- SiO2 (amorphous, dried, strained and exposed Si, free OH: 1.4/nm²), reacted SiH4 (split into SiH3 (on O) and H (on Si)), coverage 0.69 per nm²: r2SCAN on r2SCAN+rVV10 geometries (remark: one small patch, and a learned potential made the glass; the surface is metastable, as it has a lower form; other products may be lower) vacuum-level shift upon adsorption (vs. the adsorbate-free surface) -0.30 eV
- hexagonal gallium(III) nitride, vacancy on the N sublattice neighboring N-site P (VN–PN), charge 0, spin 1/2, about Cs symmetry, nucleus: Ga with 4 N at 1.93 to 1.94 Å, 6.19 Å from the atom with the most spin: r2SCAN on HSE06 geometries ⁶⁹Ga nuclear quadrupole coupling eQV_zz/h 3.39 MHz, atomic spin population (Voronoi partitioning) 0.011 electrons